Compound	Case	Functional	Remark	Smallest bond length d(O–O) [Å]	Maximum O–O bond length [Å]	Height along the surface normal, measured from the adsorbate-free slab's topmost heavy atom [Å]
(101) surface of α-cristobalite SiO₂ with a single-silanol density of 4.9 nm⁻²	O atom (in C5H5O3Ru; bonded to 2 O) of the adsorbed product of the step O-Ru(C5H5)* + O3 → O-Ru(C5H5O3)* (earlier: RuCp2 binds at O-H and loses Cp as CpH), coverage 0.61 per nm²	r2SCAN+rVV10	the product may have lower forms	1.44	1.45	3.1